First-principles data

* AlN(0001), with NH2 on three in four of the top Al atoms and NH3 on the rest, carrying the product of N-H* + Ru(cymene)(chd) → N-Ru(cymene)(chd·H)*, reaction Ru(cymene)(chd·H)* + H2 → Ru(chd·H)(H2)* + cymene (with the co-reactant's H-H bond parted), 1.00 nm² periodic slab, gas held at 10 Pa: transition-state theory on rev-vdW-DF2//r2SCAN+rVV10 (remark: not checked against measurements; the polar slab has an unscreened field; the precursor's own reaction is doubtful; the reference surface relaxed to a lower form) Ea,des of the gaseous product at 250 °C (Arrhenius) 0.53 eV, log10(k_des/s⁻¹) of the gaseous product at 250 °C 12.3
* amorphous Si₃N₄ bearing 4.3 fluorine atoms and 4.3 NH groups per square nanometer, reaction N-H* + Hf(MeCp)2Me(OMe) → N-Hf(MeCp)2Me* + MeOH (Hf(MeCp)2Me(OMe) = methoxo(methyl)bis(methylcyclopentadienyl)hafnium), 1.16 nm² periodic slab, gas held at 10 Pa: transition-state theory on ωB97M-V//r2SCAN+rVV10 (remark: not checked against measurements; its edge-sharing tetrahedra may be unusually reactive; one patch of a glass that a learned potential made; the slab has a lower form; with estimated vibrations) Ea,des of the gaseous product at 250 °C (Arrhenius) 0.54 eV, log10(k_des/s⁻¹) of the gaseous product at 250 °C 11.0
* TiN(100) (clean surface), reaction C2H3O2* + H2 → AcOH + H* at a full inhibitor layer of acetic acid (bound by AcOH → C2H3O2* + ½ H2; 5.6 per nm²), 1.78 nm² periodic slab, gas held at 10 Pa: transition-state theory on r2SCAN+rVV10 (remark: this method missed its lab check on layers' densities and losses) Ea,des of the gaseous product at 250 °C (Arrhenius) 1.83 eV, log10 of the product desorption prefactor in s⁻¹ (250 °C) 17.9, log10(k_des/s⁻¹) of the gaseous product at 250 °C 0.4
* OH-terminated amorphous InGaZnO₄ (6.9 OH nm⁻²), reaction Ru(PhEt)(Et-chd) → Ru(PhEt)* + Et-chd (Ru(PhEt)(Et-chd) = (1-ethyl-1,4-cyclohexadiene)(ethylbenzene)ruthenium), 1.16 nm² periodic slab, gas held at 10 Pa: transition-state theory on rev-vdW-DF2//r2SCAN+rVV10 (remark: not checked against measurements; one patch of a glass that a learned potential made; the slab has a lower form; with estimated vibrations) Ea,des of the gaseous product at 250 °C (Arrhenius) 0.66 eV, log10(k_des/s⁻¹) of the gaseous product at 250 °C 8.0
* bare Cu(111), reaction [CHO2]* + Ru(tmm)(CO)3 → [CHO2]Ru(tmm)(CO)2* + CO (Ru(tmm)(CO)3 = tricarbonyl(trimethylenemethane)ruthenium) at a full inhibitor layer of HCOOH (bound by HCOOH → CHO2* + ½ H2; 6.7 per nm²), 1.48 nm² cell, gas at 10 Pa: transition-state theory on r2SCAN+rVV10 (remark: not checked against measurements; with estimated vibrations) Ea,des of the gaseous product at 250 °C (Arrhenius) 0.23 eV, log10 of the product desorption prefactor in s⁻¹ (250 °C) 14.5, log10(k_des/s⁻¹) of the gaseous product at 250 °C 12.3
* clean Ru(0001), reaction C3H8ClSi* + H2O → SiMe3Cl + OH* at a full inhibitor layer of chlorotrimethylsilane (bound by SiMe3Cl → SiC3H8Cl* + ½ H2; 2.5 per nm²), 1.57 nm² periodic slab, gas held at 10 Pa: transition-state theory on optB88-vdW//r2SCAN+rVV10 (remark: r2SCAN+rVV10 missed its lab check on layers' densities and losses; other bonds change too; some of the layer's molecules broke further as it was packed) Ea,des of the gaseous product at 250 °C (Arrhenius) 0.76 eV, log10(k_des/s⁻¹) of the gaseous product at 250 °C 8.8
* amorphous MoO₃ with an OH density of 4.1 nm⁻², as a model of native Mo oxide, reaction O-H* + Hf(NMe2)4 → O-Hf(NMe2)3* + HNMe2 (Hf(NMe2)4 = tetrakis(dimethylamido)hafnium) at a full inhibitor layer of bis(dimethylamino)dimethylsilane (bound by SiMe2(NMe2)2 + H* → SiC4H12N* + C2H7N; 2.0 per nm²), 1.46 nm² periodic slab, gas held at 10 Pa: transition-state theory on rev-vdW-DF2//r2SCAN+rVV10 (remark: not checked against measurements; one patch of a glass that a learned potential made; with estimated vibrations) Ea,des of the gaseous product at 250 °C (Arrhenius) 0.79 eV, log10(k_des/s⁻¹) of the gaseous product at 250 °C 11.1
* wurtzite CoO(0001) with 5.7 bridging OH per nm² (a model of cobalt's native oxide), reaction O-H* + HfCp2Me2 → O-Hf(C5H5)2Me* + CH4 (HfCp2Me2 = bis(cyclopentadienyl)dimethylhafnium), 1.40 nm² cell, gas at 10 Pa: transition-state theory on HSE06-D3(BJ)//r2SCAN+rVV10 (remark: not checked against measurements) Ea,des of the gaseous product at 250 °C (Arrhenius) 0.30 eV, log10(k_des/s⁻¹) of the gaseous product at 250 °C 11.4
* clean Pt(111), reaction C2H3O2* → CH3* + CO2 at a full inhibitor layer of acetic acid (bound by AcOH → C2H3O2* + ½ H2; 7.2 per nm²), 1.67 nm² supercell: transition-state theory on rev-vdW-DF2//r2SCAN+rVV10 (remark: r2SCAN+rVV10 missed its lab check on layers' densities and losses) Ea,des of the gaseous product at 250 °C (Arrhenius) 0.11 eV, log10(k_des/s⁻¹) of the gaseous product at 250 °C 13.0
* OH-terminated amorphous HfO₂ (6.7 OH nm⁻²), reaction [C6H6N]* + Hf(OiPr)4 → OiPr* + [C6H6N]Hf(OiPr)3 (Hf(OiPr)4 = tetraisopropoxohafnium) at a full inhibitor layer of aniline (bound by aniline + OH* → C6H6N* + H2O; 4.2 per nm²), 1.19 nm² periodic slab, gas held at 10 Pa: transition-state theory on r2SCAN+rVV10 (remark: not checked against measurements; one patch of a glass that a learned potential made; the separated products may be too high; with estimated vibrations) Ea,des of the gaseous product at 250 °C (Arrhenius) 1.02 eV, log10 of the product desorption prefactor in s⁻¹ (250 °C) 20.3, log10(k_des/s⁻¹) of the gaseous product at 250 °C 10.5
* Si(100)(2×1) saturated with one NH₂/H pair per dimer (all NH₂ on one side of the row), reaction N-H* + HfCl4 → N-HfCl3* + HCl at a full inhibitor layer of butanethiol (bound by BuSH + NH2* → C4H9S* + NH3; 3.4 per nm²), less one molecule per cell,, 1.18 nm² periodic slab, gas held at 10 Pa: transition-state theory on rev-vdW-DF2//r2SCAN+rVV10 (remark: not checked against measurements; with estimated vibrations) Ea,des of the gaseous product at 250 °C (Arrhenius) 0.22 eV, log10(k_des/s⁻¹) of the gaseous product at 250 °C 12.4
* pristine C54-TiSi₂(001), reaction C4H9S* + H2O → BuSH + OH* at a full inhibitor layer of butanethiol (bound by BuSH → C4H9S* + H*; 5.1 per nm²), 1.57 nm² periodic slab, gas held at 10 Pa: transition-state theory on optB88-vdW//r2SCAN+rVV10 (remark: r2SCAN+rVV10 missed its lab check on layers' densities and losses; the slab has a lower form) Ea,des of the gaseous product at 250 °C (Arrhenius) 0.86 eV, log10(k_des/s⁻¹) of the gaseous product at 250 °C 10.4